formula & system & method & remark & result \\
\hline
bare Ta(110) & reaction TiCl3* → TiCl2* + Cl* (further dissociation; following TiCl4 → TiCl3* + Cl*; the grafted Ti is bonded to four Ta of the surface), 1.23 nm² cell & r2SCAN+rVV10 & not checked against measurements & energy of the products relative to the reactants -0.12 eV; ΔE to the best-site product found -0.23 eV \\
non-crystalline As$_{2}$Se$_{3}$ & reaction As-Se + HCl → As-Cl + H-Se of one molecule with one As-Se bond, minimum from a search over such bonds & PBE0-D3(BJ) on r2SCAN+rVV10 geometries & the same calculation in r2SCAN+rVV10 missed its lab check on reaction energies; a learned potential made the glass & product-state energy with the free molecule plus empty glass as the zero of energy (negative = more stable) -0.31 eV \\
bare cubic TaN(100), distorted & reaction MoO2Cl* → MoO2* + Cl* (further dissociation; following MoO2Cl2 → MoO2Cl* + Cl*; the grafted Mo is bonded to one N and one Ta of the surface), 1.54 nm² simulation cell & r2SCAN+rVV10 & not checked against measurements; its electronic state is in doubt; other bonds change too; the ideal slab's distortion is peculiar to this cell; the starting surface has a lower form & energy of the products relative to the reactants -1.00 eV \\
Al(CH$_{3}$CH(CH$_{2}$)CH$_{3}$)I_ads → AlI_ads + CH$_{3}$CH(CH$_{2}$)CH$_{3}$_ads on Al-terminated D023-ZrAl$_{3}$(110) & - & RPBE//rev-vdW-DF2 & this method puts whole depositions too far uphill & reaction energy E$_{rxn}$, non-interacting separate adsorbates 0.31 eV \\
elementary step *SiBr$_{3}$Cl → *SiBr$_{3}$ + *Cl on tetragonal-phase MoSi$_{2}$(110) with mixed Mo/Si termination & - & optB88-vdW//rev-vdW-DF2 & not checked against measurements & reaction energy E$_{rxn}$, non-interacting separate adsorbates -0.41 eV \\
α-Al$_{2}$O$_{3}$(0001), hydroxylated with 5.1 nm⁻² terminal OH and 5.1 nm⁻² bridging OH & reaction O-H* + ZrCp(NMe2)3 → O-Zr(C5H5)(NMe2)2* + HNMe2 (first ligand exchange), 1.37 nm² simulation cell & rev-vdW-DF2//r2SCAN+rVV10 & not checked against measurements; other bonds change too & energy of the separated products relative to the separated reactants -1.22 eV; reaction energy ΔE, separated reactants → adsorbed products (before desorption) -1.92 eV; desorption energy of the gas-phase product 0.70 eV \\
the reaction N2H4* → NH2NH* + H* on Mo(110) precovered with 1.1 PhMe per nm² & 1.75 nm² cell & r2SCAN+rVV10//rev-vdW-DF2 & not checked against measurements & reaction energy E$_{rxn}$, non-interacting separate adsorbates -1.44 eV \\
breakdown of Zn(C$_{2}$H$_{5}$)$_{2}$ already adsorbed on nickel (111) into Zn(C$_{2}$H$_{5}$)* and C$_{2}$H$_{5}$* & - & rev-vdW-DF2 & this method puts whole depositions too far uphill & reaction energy E$_{rxn}$, non-interacting separate adsorbates -0.90 eV \\